HgTlFCl2 (P21/m) by rev-vdW-DF2 -> formation energy -1.17 eV per atom
GaAl3N3As (P3m1) by r²SCAN (remark: doubtful: it includes the strain energy of another functional's geometry) -> formation energy -1.05 eV per atom
AgSbO2 (C2/c) by MACE-MPA-0 (machine-learned potential) (remark: doubtful: it relaxed to a cell whose proportions differ from the given one's by over 8%) -> formation energy -1.00 eV per atom
ZnAu2SiTe4 (I-4) by HSE06 -> formation energy -0.21 eV per atom
magnesium gallium sulfide (P-42m) by PBEsol -> formation energy -0.90 eV per atom
KNS3 (R3m) by r²SCAN+SOC (remark: doubtful: it includes the strain energy of another functional's geometry) -> formation energy -0.05 eV per atom
CrWO4 (Immm) by r²SCAN -> formation energy -2.34 eV per atom
Mo2CuNi (Pmm2) by PET-OMat-S (machine-learned potential) -> formation energy 0.12 eV per atom
V2WTaC4 (P3m1) by SOGGA -> formation energy -0.17 eV per atom
Zn2AgMg (P4/mmm) by PBEsol -> formation energy -0.08 eV per atom
InZnTlI2Br4 (C2) by r²SCAN -> formation energy -1.00 eV per atom
Hf2ZrC2 (R-3m) by LDA -> formation energy -0.82 eV per atom